Compound; Case; Theory; Remark; ¹¹⁵In isotropic hyperfine constant [MHz]; ¹¹⁵In dipolar hyperfine coupling T (A∥ = A_iso + 2T) [MHz]
bixbyite In₂O₃; Al incorporated on the In sublattice next to Al incorporated on the In sublattice, charge +1, spin 1/2, on the In site with 6 O at a mean 2.18 Å and the In site with 6 O at a mean 2.19 Å, about C1 symmetry, nucleus: In with 6 O at 2.11 to 2.34 Å, 2.34 Å from the atom with the most spin; r2SCAN on HSE06 geometries; the isotropic part lacks core polarization; -61.4; -0.75